Calculated properties

1. tetragonal Ir1 Pd1 [P4/mmm], (1,1) superlattice: DFT (PBE) (remark: doubtful: it includes the strain energy of another functional's geometry) formation energy 0.21 eV per atom
2. Ta2TiCN2 [Pm]: DFT (r2SCAN) formation energy -1.05 eV per atom
3. rhombohedral ordered Al₀.₅In₀.₅N [R-3m]: DFT-LDA (remark: doubtful: it includes the strain energy of another functional's geometry) formation energy -0.68 eV per atom
4. tetragonal ordered Sc₀.₅Ga₀.₅N [P4/mmm]: DFT (PBEsol) formation energy -1.05 eV per atom
5. trigonal Hf1 S2 Se2 Sn1 [P3m1]: rev-vdW-DF2 formation energy -1.01 eV per atom
6. Nb1 O1 S1, two-dimensional structure: DFT (PBE) (remark: doubtful: it includes the strain energy of another functional's geometry) formation energy -1.61 eV per atom
7. orthorhombic Co1 Mn1 Ni1 Pd1 [Pmmm]: DFT (PBEsol) formation energy 0.01 eV per atom
8. monoclinic ordered NaSbS₁.₅Te₀.₅ [Cm]: BLYP (remark: doubtful: it includes the strain energy of another functional's geometry) formation energy -0.59 eV per atom